Compound, Case, Method, Remark, "Core-level Ta 4f7/2 binding energy (from the Fermi level, calibrated to one measured line) [eV]", Core-level Ta 4f7/2 binding-energy shift (relative to the substrate's own line) [eV], Initial-state part of the Ta 4f7/2 shift (relative to the substrate's own line) [eV], Final-state (screening) part of the Ta 4f7/2 shift (relative to the substrate's own line) [eV]
bare Ta(110), "surface Ta atom (bonded to 10 Ta, and to F of the adsorbate; 0.1 Å above the adsorbate-free surface's top heavy atom; one of 4 alike) beside reacted XeF2 (split into Xe (with no bond to the surface) and 2 × F (on Ta)), coverage 0.81 per nm²", r2SCAN ΔSCF on r2SCAN+rVV10 geometries, "its lab check passed, but had no case like this; other products may be lower", 22.20, 0.63, 0.77, -0.14